compound & symmetry & case & method & remark & result \\
\hline
CsTiO6I & P312 & -2% biaxial strain in the (0001) plane & r2SCAN meta-GGA & without LO-TO splitting & highest zone-center phonon frequency 711 cm⁻¹ \\
Y₆C₃Se₂S & C2/m, No. 12 & at 1.5 GPa & HSE06 hybrid DFT & - & theoretical smallest direct gap 0.771 eV \\